Calculated properties

rev-vdW-DF2//r2SCAN+rVV10 gives the etch step (*Si)SiHCl2 + H(g) → *Si• + SiH2Cl2(g) (H• breaking the last Si-Si back bond) on Si(111), with one H on each top Si atom (1.15 nm² cell) (remark: r2SCAN+rVV10 missed its lab check on barriers; no saddle was found; semilocal DFT tends to lower or remove radicals' barriers) an overall barrier (largest rise from any state to a later one, desorption included) of 0.29 eV.

LAK on r2SCAN geometries gives an O atom (bonded to 3 In and 1 Zn; 2.92 Å from the defect) at interstitial H (charge -1; as a hydroxyl; nearest metals Zn at 2.3 Å, In at 2.5 Å, In at 2.6 Å, In at 2.6 Å and In at 2.8 Å) in amorphous indium gallium zinc oxide with an atomic ratio of In:Ga:Zn = 4:1:1 (remark: such values missed their lab check; a learned potential made the glass; it may ionize in a larger cell; metals trap two of the electrons, and in HSE06 such forms are almost never as stable as charge +1) a quadrupole coupling C_Q of ¹⁷O of 1.46 MHz.

HSE06 on r2SCAN geometries predicts that an O atom (bonded to 4 Ga at 1.87 to 2.32 Å) in amorphous Ga2O3 (defect-free, quenched sample 4) (remark: such values missed their lab check; a learned potential made the glass) has a quadrupole coupling C_Q of ¹⁷O of 3.81 MHz.

HSE06 ΔSCF on r2SCAN geometries gives a Ga atom (with a share of the trapped electrons; neighbours O at 1.84, 1.97 and 1.98 Å; nearest metal In at 2.93 Å; 1.61 Å from the defect) at an O vacancy (charge 0; the missing O was bonded to 1 In, 1 Ga and 1 Zn; nearest metals Ga at 1.6 Å, In at 2.4 Å, Zn at 2.5 Å, Zn at 2.8 Å and In at 3.0 Å) in a-InGaZnO₄ obtained at a quenching rate of 270 K ps⁻¹ (remark: not checked against measurements; a learned potential made the glass; it may ionize in a larger cell) a core-level Ga 2p binding-energy shift (relative to its element's mean in the defect-free film) of -1.01 eV.

PBEsol predicts that orthorhombic antipolar HfO₂ (space group No. 61, Pbca) containing calcium on 3.12% of its cation sites and charge-balancing oxygen vacancies on 1.56% of its O sites (+3% biaxial strain relative to the polar phase's (111) plane, lowest-energy orientation for this phase, one Hf₃₁CaO₆₃ SQS cell) (remark: not checked against measurements) has a shortest edge of the pseudocubic cell of 5.081 Å, a middle edge of the pseudocubic cell of 5.117 Å and a longest edge of the pseudocubic cell of 5.294 Å.

r2SCAN on HSE06 geometries gives a carbon atom occupying an oxygen lattice site (C_O) in HfZrO₄ (HZO) (Pc, No. 7) (polar orthorhombic phase, Hf and Zr in alternate (001) planes, charge +3, spin 1/2, on the O site with 2 Hf and 2 Zr at a mean 2.19 Å, about C1 symmetry, nucleus: O with 1 C at 1.38 Å, 2 Zr at 2.16 to 2.48 Å and 1 Hf at 2.29 Å, 1.38 Å from the atom with the most spin) (remark: in a test radical the isotropic part was over 25% off the all-electron value) an isotropic ¹⁷O hyperfine coupling a of -18.1 MHz and an axial ¹⁷O hyperfine coupling b (A∥ = a + 2b) of -14.3 MHz.

HSE06 on r2SCAN+rVV10 geometries predicts that LaScO₃ (perovskite) ((111) layer biaxially strained by -2%, P21/c space group) (remark: not checked against measurements) has a calculated band gap of 5.85 eV.

RPBE//rev-vdW-DF2 gives the reaction H2* + Br* → HBr* + H* on Si-terminated C54-TiSi2(111) (remark: not checked against measurements) a reaction energy (each species adsorbed separately) of 0.72 eV.

LAK ΔSCF on r2SCAN geometries gives a Ga atom (neighbours O at 1.93, 1.94, 1.97 and 2.03 Å; H at 1.58 Å; nearest metal Ga at 2.73 Å; 1.58 Å from the defect) at an O vacancy holding two H (charge 0; as two H on metals; the missing O was bonded to 3 Ga; nearest metals Ga at 2.0 Å, Ga at 2.0 Å, Ga at 2.5 Å, Ga at 3.2 Å and Ga at 3.6 Å) in amorphous In-Ga mixed oxide with a molar In-to-Ga ratio of 1:5 (remark: not checked against measurements; a learned potential made the glass) a core-level Ga 2p binding-energy shift (relative to its element's mean in the defect-free film) of -0.46 eV.

ωB97X-D3(BJ) gives gaseous AlMe(OtBu)⁺ (singlet, cation of: (tert-butoxo)(methyl)aluminium) a Al-C distance (center to ligand) of 1.902 Å, a Al-O distance of 1.596 Å and a C-Al-O angle of 180 degrees.

ωB97M-V//r2SCAN+rVV10 predicts that Cl₂ on a chlorinated rutile TiO₂(110) slab with 2.6 terminal and 2.6 bridging Cl per square nanometre (coverage 0.87 × 10¹⁴ cm⁻², molecular state) (remark: not checked against measurements; depends on the slab's thickness) has an adsorption energy (negative if bound) of -0.71 eV.

r2SCAN+rVV10 + spin-orbit coupling predicts that Mo-substitutional Re in freestanding ML 2H-MoS₂ (remark: depends on the cell's size; such values missed their lab check) has a transition level above valence band (+1/0) of 1.20 eV, a transition level below conduction band (+1/0) of 0.53 eV and a transition level relative to the vacuum level (+1/0) of -4.93 eV.

ωB97M-V/C-PCM//B3LYP-D4 with no outer waters and a literature proton hydration energy predicts that the aqueous equilibrium [Co(C2H7NO)(H2O)4]²⁺ ⇌ [Co(C2H7NO)(OH)(H2O)3]⁺ + H⁺ (ligand, in any protonation state: ethanolamine) (remark: the same calculation in ωB97M-V/SMD missed its lab check) has a pKa at 25 °C of 7.4.

ωB97M-V/SMD//B3LYP-D4 predicts that Si-O bond breaking by H₂O₂(aq), without O-O scission, in SiO₂ modeled as a Si(OSiH₃)(OH)₂-OSiH₃ cluster (associative pathway, 3 additional explicit waters, etchant concentration 1 mol/L) (remark: this method missed its lab check) has a Gibbs energy of the product complex relative to the separated reactants (25 °C) of 50.3 kJ/mol.

r2SCAN gives H-doped InGaZnO₄ (R3m, 2.78% of O sites substituted, 1.4×10²¹ cm⁻³) (crystal with Ga and Zn in separate layers, periodic array of neutral dopants, site beside 1 Ga and 3 Zn, at the undoped r2SCAN lattice, second-lowest competing form, moved to the site beside 1 Ga and 3 In, site symmetry m) (remark: not checked against measurements) an energy relative to the preferred form with site symmetry m of 0.48 eV, a mean nearest-neighbor distance of H of 2.212 Å, a shortest nearest-neighbor distance of H of 2.106 Å, a longest nearest-neighbor distance of H of 2.455 Å and a displacement of H from the lattice site of 0.20 Å.

r2SCAN+rVV10 gives the reaction SiH3(nBu) → SiH2(nBu)* + H* (SiH3(nBu) = butylsilane) on bare (100) face of TiN (cell footprint 1.16 nm²) a Si-H distance at the transition state (a bond that the reaction breaks) of 3.08 Å, a lower bound on the transition state's imaginary frequency of 298 cm-1 and a zero-point correction to the transition-state energy (relative to the separated reactants) of -0.10 eV.

HSE06 predicts that a nitrogen–boron divacancy (V_N–V_B) in BN (boron nitride) (F4̄3m, No. 216) (charge +1, spin 1/2, about Cs symmetry, nucleus: N with 4 B at 1.56 to 1.58 Å, 2.44 Å from the atom with the most spin, mean of 2 alike) has a net p spin on the atom (in its PAW sphere) of 0.030 electrons.

CCSD(T)//ωB97X-D3(BJ) gives the gas-phase dissociative electron attachment e⁻ + SbH2(OEt) → SbH(OEt) + H⁻ (remark: not checked against measurements) a thermochemical threshold energy at 0 K of 2.04 eV.

ωB97M-V//ωB97X-D3(BJ) predicts that the gas-phase dissociative electron attachment e⁻ + Mo(iPr)Cl5 → Mo(iPr)Cl4⁻ + Cl (remark: not checked against measurements; far from the other functionals) has a thermochemical threshold energy at 0 K of -2.40 eV.

transition-state theory on ωB97M-V//PBE0-D3(BJ) predicts that the gas-phase reaction InMe2(NEt2) → InHMe2 + EtN=CHMe (remark: not checked against measurements) has a log10 of the high-pressure rate constant in s⁻¹ (200 °C) of -1.0, a log10 of the high-pressure rate constant in s⁻¹ (300 °C) of 1.6 and a log10 of the high-pressure rate constant in s⁻¹ (400 °C) of 3.4.

a collision-limit estimate on ωB97M-V//PBE0-D3(BJ) gives the gas-phase reaction Mo(NEt2)6 → Mo(NEt2)5 + NEt2 (remark: not checked against measurements; a species has a lower, rearranged form; at the collision or kT/h limit) a log10 of an upper bound on the high-pressure rate constant in s⁻¹ (200 °C) of 13.0, a log10 of an upper bound on the high-pressure rate constant in s⁻¹ (300 °C) of 13.1 and a log10 of an upper bound on the high-pressure rate constant in s⁻¹ (400 °C) of 13.1.

rev-vdW-DF2 gives the decomposition of surface-bound CCCCC to surface-bound CCC and C2 on silicon-terminated Mo₃Si(110) (remark: this method missed its lab check; the barrier may be far too high, as the path may not begin at the reactant's lowest pose) an activation barrier from the adsorbed reactant of 1.50 eV.

DD-PBE0 + transition-state theory with r2SCAN prefactors predicts that H_i in a-In-Ga-Zn-O (In:Ga:Zn = 2:1:3) (mean across sites) (remark: a learned potential made the glass; not checked against measurements; in r2SCAN it would probably ionise first at some sites) has a log10 of the lowest-barrier hop's rate per second (charge -1, H moves among the metals, at 100 °C) of 2.9, a log10 of the lowest-barrier hop's rate per second (charge -1, H moves among the metals, at 250 °C) of 5.9 and a log10 of the lowest-barrier hop's rate per second (charge -1, H moves among the metals, at 400 °C) of 7.6.

PW6B95-D3(BJ)//ωB97X-D3(BJ) (ωB97X-V for some structures) predicts that the product complex of the gas-phase ligand exchange MoOF4 + AlH3 → MoH(O)F3 + AlH2F (singlet) (remark: not checked against measurements) has an enthalpy at 298 K relative to the separated reactants of -242.8 kJ/mol.